With r2SCAN, we obtain for a pair of Hf_Re and Re_Hf antisite defects in HfReSi (P$\bar{6}$2m, no. 189) (charge: 0) an energy to exchange two nearby atoms of 3.43 eV. With r2SCAN+rVV10, we obtain for Sb and Zn on each other's sites in La6ZnSb2 (P-62m) (charge: 0) an energy to exchange two nearby atoms of 0.57 eV. Calculations on a pair of Ag_Nb and Nb_Ag antisite defects in AgNbO(SeO$_{3}$)$_{2}$ (Cmcm, no. 63) (charge: 0) with r2SCAN+rVV10 (remark: ends as another defect, in which an exchanged atom lies far from the site that it was given) yield an energy to exchange two nearby atoms of 2.93 eV. Calculations on a pair of Gd_Ru and Ru_Gd antisite defects in Gd$_{3}$RuO$_{7}$ (Cmc2$_{1}$, no. 36) (charge: 0) with r2SCAN yield an energy to exchange two nearby atoms of 2.36 eV. Calculations on a pair of Sc_Se and Se_Sc antisite defects in Sc$_{5}$Se$_{6}$ (C2/m, no. 12) (charge: 0) with r2SCAN (remark: ends as another defect, in which an exchanged atom lies far from the site that it was given) yield an energy to exchange two nearby atoms of 5.91 eV. Calculations on a pair of As_Sb and Sb_As antisite defects in Sb$_{2}$AsSe$_{2}$ (C2/m, no. 12) (charge: 0) with r2SCAN+rVV10 yield an energy to exchange two nearby atoms of 0.25 eV. With r2SCAN+rVV10, we obtain for a pair of Bi_Te and Te_Bi antisite defects in tetradymite (Bi$_{2}$Te$_{2}$S) (charge: 0) an energy to exchange two nearby atoms of 1.50 eV. Calculations on a pair of Ga_Sr and Sr_Ga antisite defects in Sr$_{3}$GaN$_{3}$ (P6$_{3}$/m, no. 176) (charge: 0) with r2SCAN (remark: ends as another defect, in which an exchanged atom lies far from the site that it was given) yield an energy to exchange two nearby atoms of 4.06 eV. With r2SCAN+rVV10, we obtain for a pair of Ag_Ba and Ba_Ag antisite defects in BaAg$_{2}$Te$_{2}$ (Pnma, no. 62) (charge: 0) (remark: ends as another defect, in which an exchanged atom lies far from the site that it was given) an energy to exchange two nearby atoms of 2.10 eV. Calculations on a pair of Dy_Sr and Sr_Dy antisite defects in double perovskite Sr$_{2}$DyNbO$_{6}$ (charge: 0) with r2SCAN yield an energy to exchange two nearby atoms of 1.51 eV. Calculations on Ag and Na on each other's sites in Na4Ag2BiP (Amm2) (charge: 0) with r2SCAN yield an energy to exchange two nearby atoms of 1.01 eV. With r2SCAN, we obtain for a pair of Sc_Y and Y_Sc antisite defects in orthorhombic perovskite YScO$_{3}$ (charge: 0) an energy to exchange two nearby atoms of 1.27 eV. With r2SCAN+rVV10, we obtain for a pair of Bi_Ga and Ga_Bi antisite defects in LaGaBi$_{2}$ (P6/mmm, no. 191) (charge: 0) an energy to exchange two nearby atoms of 1.08 eV. With r2SCAN+rVV10, we obtain for Bi and Sb on each other's sites in BiSbTe3 (R3m) (charge: 0) an energy to exchange two nearby atoms of -0.03 eV. With r2SCAN, we obtain for a pair of Ni_Se and Se_Ni antisite defects in heazlewoodite-type Ni$_{3}$Se$_{2}$ (charge: 0) an energy to exchange two nearby atoms of 5.42 eV. Calculations on a pair of Pd_Sc and Sc_Pd antisite defects in full-Heusler ScPd$_{2}$Sn (charge: 0) with r2SCAN yield an energy to exchange two nearby atoms of 1.84 eV. With r2SCAN, we obtain for a pair of Ni_Zn and Zn_Ni antisite defects in SrNi$_{4}$Zn$_{8}$ (I4/mmm, no. 139) (charge: 0) an energy to exchange two nearby atoms of 0.36 eV. Calculations on a pair of Al_Si and Si_Al antisite defects in kyanite (Al$_{2}$SiO$_{5}$) (P$\bar{1}$, no. 2) (charge: 0) with r2SCAN yield an energy to exchange two nearby atoms of 1.45 eV. Calculations on C and Cr on each other's sites in Cr2C (Pnnm) (charge: 0) with r2SCAN (remark: ends as another defect, in which an exchanged atom lies far from the site that it was given) yield an energy to exchange two nearby atoms of 6.10 eV. With r2SCAN, we obtain for the As–V exchange defect in V$_{3}$As$_{2}$ (P4/m, no. 83) (charge: 0) an energy to exchange two nearby atoms of 4.21 eV. Calculations on a pair of Sr_Ta and Ta_Sr antisite defects in Sr$_{2}$Ta$_{2}$O$_{7}$ (Cmcm, no. 63) (charge: 0) with r2SCAN yield an energy to exchange two nearby atoms of 3.95 eV. Calculations on a pair of S_Ti and Ti_S antisite defects in TiS$_{2}$ (R$\bar{3}$m, no. 166) (charge: 0) with r2SCAN+rVV10 (remark: ends as another defect, in which an exchanged atom lies far from the site that it was given) yield an energy to exchange two nearby atoms of 5.36 eV. Calculations on a pair of Ge_Sn and Sn_Ge antisite defects in ordered ZnSn$_{0.5}$Ge$_{0.5}$As$_{2}$ (I$\bar{4}$, no. 82) (charge: 0) with r2SCAN yield an energy to exchange two nearby atoms of 0.03 eV. Calculations on a pair of Ba_Zn and Zn_Ba antisite defects in BaZnO$_{2}$ (P3$_{1}$21, no. 152) (charge: 0) with r2SCAN (remark: ends as another defect, in which an exchanged atom lies far from the site that it was given) yield an energy to exchange two nearby atoms of 3.03 eV.